{"formula": "Sr₂TiSnO₆", "sg": "I4/m", "xc": "PBEsol", "energy of formation [eV/atom]": -2.81}
{"formula": "SnSi4Ge5", "sg": "I-4", "xc": "LDA", "energy of formation [eV/atom]": 0.03}
{"formula": "Sb4Se3Te3", "sg": "Pm", "case": "sheet, 1 layer", "xc": "PBE+D3(BJ)", "energy of formation [eV/atom]": -0.10}
{"formula": "FeTi₂S₄", "sg": "C2/m", "xc": "SevenNet-0 (machine-learned potential)", "energy of formation [eV/atom]": -1.16}
{"formula": "Ca₂NH", "sg": "P-3m1", "xc": "MACE-MPA-0 (machine-learned potential)", "energy of formation [eV/atom]": -0.77}
{"formula": "Bi₂SSeTe", "sg": "R3m", "case": "two-dimensional crystal, 1 monolayer", "xc": "r2SCAN", "remark": "doubtful: it includes the strain energy of another functional's geometry", "energy of formation [eV/atom]": -0.37}
{"formula": "Sc₅Ga₃O₁₂", "sg": "R3", "xc": "PBE", "energy of formation [eV/atom]": -2.84}
{"formula": "HfNiAl", "sg": "P-62m", "xc": "PBEsol", "energy of formation [eV/atom]": -0.66}
{"formula": "Ge₂Sb₄SeTe₇", "sg": "Cm", "case": "two-dimensional crystal, 1 monolayer", "xc": "LDA", "energy of formation [eV/atom]": -0.06}
{"formula": "Pb₂BiSb₃O₆S₆", "sg": "P1", "xc": "PBEsol", "energy of formation [eV/atom]": -0.69}
{"formula": "NbNO", "sg": "C2/m", "xc": "MACE-MPA-0 (machine-learned potential)", "energy of formation [eV/atom]": -1.73}
{"formula": "Mg₂Cd₄SeTe₅", "sg": "Cm", "xc": "PBEsol+D3(BJ)", "remark": "doubtful: it includes the strain energy of another functional's geometry", "energy of formation [eV/atom]": -0.46}
{"formula": "Li₂CuGe", "sg": "F-43m", "xc": "PBE", "energy of formation [eV/atom]": -0.33}
{"formula": "WSSe", "sg": "Pm", "xc": "PBE+D3(BJ)", "energy of formation [eV/atom]": -0.75}
{"formula": "MoSi₃C₄", "sg": "P3m1", "xc": "MACE-MPA-0 (machine-learned potential)", "energy of formation [eV/atom]": -0.07}
{"formula": "Ba₂TiSnO₆", "sg": "P4/mmm", "xc": "PBE", "energy of formation [eV/atom]": -2.63}